Calculated properties

A neutral vacant Ge site (Va_Ge) (site 1 of 3) in triclinic Pd4PtNiGe3 [P1] (27-atom supercell) was studied in r2SCAN, where its mean outward shift of the defect site's first shell of neighbours equals -0.014 Å and its largest shift of a host atom equals 0.307 Å.
BaCa [R-3m] was studied in SG4, where its density of states within about 0.4 eV of the Fermi level equals 1.502 states/eV per atom.
Within r2SCAN+D3(BJ)+SOC, hexagonal LaPt2Ag3 [P6/mmm] is found to have a density of states within about 0.4 eV of the Fermi level of 0.337 states/eV per atom.
the (100) orthorhombic Fe2CoNi3 surface [Cmmm] (5.2 Å thick) was studied in PBEsol (remark: doubtful), where its density of states within about 0.2 eV of the Fermi level equals 1.053 states/eV per atom and its spin polarisation near the Fermi level equals -63.36 %.
Within r2SCAN, HfZr2MoC4 [R3m] is found to have a lattice constant a of 3.252 Å, a lattice constant c of 31.81 Å, a density of 8.633 g/cm³, a mean distance to the nearest neighbour of 2.285 Å and a shortest distance between two atoms of 2.224 Å.
Within vdW-DF-C09, cubic MgRhPdZn [F-43m] is found to have a density of states within about 0.2 eV of the Fermi level of 0.293 states/eV per atom and a mean Fermi velocity of 6.807 10⁵ m/s.
Within mBJ, monoclinic Zn3SnSi2O9 [C2] is found to have an electron effective mass of 0.60 m_e.
A (111) film of Ir3Rh (about 9 Å thick) was studied in PBEsol+DMFT, where its largest lasting moment of a d shell in the paramagnet equals 0.136 μB, its largest instantaneous moment of a d shell equals 1.300 μB and its mass enhancement of the quasiparticles equals 1.045.
CaTi2Ga4 [I4/mmm] was studied in PET-OMat-S (machine-learned potential), where its lowest optical phonon at the zone centre (negative if imaginary) equals 105.4 cm⁻¹.
Within r2SCAN, Co substituting for Rh in CaYRh4Ge4 [Cmmm] (1 in 12) is found to have a density of states within about 0.4 eV of the Fermi level of 0.433 states/eV per atom.
Within PBEsol, tetragonal MnSi2 [I4/mmm] is found to have a density of states within about 0.2 eV of the Fermi level of 0.306 states/eV per atom, a mean Fermi velocity of 4.050 10⁵ m/s, a spin polarisation near the Fermi level of 62.43 %, a shear modulus (Hill average) of 128.5 GPa, a Young's modulus (Hill average) of 318.3 GPa and an elastic constant C11 of 282.6 GPa.
orthorhombic Sc6Ru4Ir [Imm2] was studied in PBEsol, where its formation energy equals -0.54 eV/atom.